Computed values

Within SevenNet-0 (machine-learned potential), Ca3SeTe2 (space group P-3m1) (on the lattice of Ca3STe2) is found to have an elastic stiffness c44 of 26.77 GPa, a Poisson's ratio (Voigt–Reuss–Hill average) of 0.303, a polycrystalline longitudinal sound velocity of 4.227 km s⁻¹, an aggregate shear-wave velocity V_S of 2.245 km s⁻¹ and a Θ_D (elastic) of 241.3 K.
Within DFT-PBEsol, Pb2HgCa4 (space group #166) is found to have an elastic stiffness c44 of 22.53 GPa, a Poisson's ratio (Voigt–Reuss–Hill average) of 0.223, a polycrystalline longitudinal sound velocity of 3.334 km s⁻¹, an aggregate shear-wave velocity V_S of 1.991 km s⁻¹ and a Θ_D (elastic) of 208.6 K.
Within PET-OMAD-S (machine-learned potential), Au2BaSi (space group #194) is found to have an elastic stiffness c44 of 17.30 GPa, a Poisson's ratio (Voigt–Reuss–Hill average) of 0.329, a polycrystalline longitudinal sound velocity of 3.052 km s⁻¹, an aggregate shear-wave velocity V_S of 1.540 km s⁻¹ and a Θ_D (elastic) of 177.9 K.
Within PET-OMat-S (machine-learned potential), AlPd3AgNi (space group #187) is found to have an elastic stiffness c44 of 2.31 GPa and a Poisson's ratio (Voigt–Reuss–Hill average) of 0.428.
Within PET-MAD-S 1.6 (machine-learned potential), HfSiC2 (space group #115) is found to have an elastic stiffness c44 of 63.80 GPa, a Poisson's ratio (Voigt–Reuss–Hill average) of 0.338, a polycrystalline longitudinal sound velocity of 5.827 km s⁻¹, an aggregate shear-wave velocity V_S of 2.884 km s⁻¹ and a Θ_D (elastic) of 411.5 K.
Pd2ZrZn (space group #194) (using the MgZrPd2 cell parameters) was studied in PET-OMAD-S (machine-learned potential), where its elastic stiffness c44 equals 22.57 GPa, its Poisson's ratio (Voigt–Reuss–Hill average) equals 0.364, its polycrystalline longitudinal sound velocity equals 4.287 km s⁻¹, its aggregate shear-wave velocity V_S equals 1.980 km s⁻¹ and its Θ_D (elastic) equals 255.6 K.
SnPt2Ba5 (space group #140) was studied in SevenNet-l3i5 (machine-learned potential), where its elastic stiffness c44 equals 13.70 GPa, its Poisson's ratio (Voigt–Reuss–Hill average) equals 0.332, its polycrystalline longitudinal sound velocity equals 2.574 km s⁻¹, its aggregate shear-wave velocity V_S equals 1.292 km s⁻¹ and its Θ_D (elastic) equals 128.1 K.
Within DFT (r2SCAN), Ga4SbN3 (space group #186) is found to have an elastic stiffness c44 of 61.56 GPa, a Poisson's ratio (Voigt–Reuss–Hill average) of 0.306, a polycrystalline longitudinal sound velocity of 5.527 km s⁻¹, an aggregate shear-wave velocity V_S of 2.923 km s⁻¹ and a Θ_D (elastic) of 394.4 K.
Within PET-OMat-S (machine-learned potential), Ta3Nb4Rh6 (space group R-3m) is found to have an elastic stiffness c44 of 68.49 GPa, a Poisson's ratio (Voigt–Reuss–Hill average) of 0.323, a polycrystalline longitudinal sound velocity of 5.319 km s⁻¹, an aggregate shear-wave velocity V_S of 2.722 km s⁻¹ and a Θ_D (elastic) of 357.4 K.
Within DFT-PBEsol, SnPbMgTe3 (space group #156) is found to have an elastic stiffness c44 of 34.26 GPa, a Poisson's ratio (Voigt–Reuss–Hill average) of 0.278, a polycrystalline longitudinal sound velocity of 3.443 km s⁻¹, an aggregate shear-wave velocity V_S of 1.908 km s⁻¹ and a Θ_D (elastic) of 203.2 K.
Within hybrid DFT (HSE06), CoHfLiGe (space group #216) is found to have an elastic stiffness c44 of 113.5 GPa, a Poisson's ratio (Voigt–Reuss–Hill average) of 0.243, a polycrystalline longitudinal sound velocity of 5.333 km s⁻¹, an aggregate shear-wave velocity V_S of 3.107 km s⁻¹ and a Θ_D (elastic) of 435.0 K.
Within PET-OMat-S (machine-learned potential), RhFe4 (space group #87) is found to have an elastic stiffness c44 of 106.1 GPa, a Poisson's ratio (Voigt–Reuss–Hill average) of 0.280, a polycrystalline longitudinal sound velocity of 5.452 km s⁻¹, an aggregate shear-wave velocity V_S of 3.013 km s⁻¹ and a Θ_D (elastic) of 431.8 K.